Simulation summary

Formula  Symmetry  Functional  CIE 1976 lightness  a* (CIELAB colour)  b*  Chroma in the CIE L*a*b* colour space
Sr6IrPd  #12  r2SCAN+rVV10  78  -4  15  15
La2CuZn  #123  DFT (r2SCAN)  81  -3  1  3
ZrRhCu2  #139  DFT (r2SCAN)  78  -2  -3  4
Cu5Au2Zn5  #12  DFT (r2SCAN)  85  10  11  15
Pd2AuTe4  #12  r2SCAN+rVV10  86  -1  7  7
Sc2NiRh3  #166  DFT (r2SCAN)  86  0.00  2  2
V4SiC2S  #187  DFT (r2SCAN)  78  -2  10  10
Ca6MgZn  #139  DFT (r2SCAN)  84  2  13  13